Task: estimate the HSE06 result for tetragonal CaPdPtGe2 (100) [P4/nmm] (4.3 Å thick).
Answer: theoretical band gap 0.00 eV

Q: What does PBEsol+D3 give for monoclinic AlGa3Te3Se [Cm]?
A: The theoretical band gap is 0.57 eV.

Task: estimate the r2SCAN-L result for cubic Hf3Pt [Pm-3n].
Answer: theoretical band gap 0.00 eV

Q: What does HISS give for orthorhombic NbCoP (010) [Pnma] (3.6 Å thick)?
A: The theoretical band gap is 0.00 eV.

Q: What does rev-vdW-DF2 give for the (001) surface of ScBN2 [C2/m] (14.6 Å film)?
A: The theoretical band gap is 0.00 eV.

Q: What does HSE06 give for tetragonal Fe5Co3Pd2 (110) [P4/mmm] (7.7 Å thick)?
A: The theoretical band gap is 0.00 eV.

Q: What does PBEsol give for monoclinic Y5Sc3C2N2S4 [Cm]?
A: The theoretical band gap is 0.00 eV.

Q: What does HSE06+D3(BJ) give for an atomically thin sheet of hexagonal zirconium(IV) telluride [P63mc] (1 monolayer)?
A: The theoretical band gap is 0.00 eV.

Q: What does HSE06 give for Sc8BiSb3S4 [Fmm2]?
A: The theoretical band gap is 0.00 eV.

Q: What does HSE06 give for rhombohedral Ru2Co2NiAl5 (11-20) [R-3m] (8.2 Å thick)?
A: The theoretical band gap is 0.00 eV.

Task: estimate the BEEF-vdW result for monoclinic SrZrPdTe3 [P21/m].
Answer: theoretical band gap 0.00 eV

Q: What does HSE06 give for LiHfRhPb [F-43m]?
A: The theoretical band gap is 1.61 eV.

Task: estimate the HSE06 result for a (101) film of CoIn2 (about 8 Å thick, with Fe for the outermost Co).
Answer: theoretical band gap 0.00 eV

Q: What does r²SCAN give for orthorhombic Pb2SnS3 (001) [Pmmn] (11.8 Å thick)?
A: The theoretical band gap is 1.53 eV.

Q: What does LDA give for an atomically thin sheet of monoclinic ordered Hf0.6Ti0.4S2 [C2/m] (2-layer)?
A: The theoretical band gap is 0.39 eV.

Q: What does PBEsol give for LiLuSeS [P1]?
A: The theoretical band gap is 1.51 eV.